[optB88-vdW//rev-vdW-DF2] the reaction RuCp2* + O* → Ru(Cp)* + cyclo[CH(O)CHCHCHCH]* on Ru(0001) (remark: this method puts whole depositions too far uphill): reaction energy with each species adsorbed separately = -0.84 eV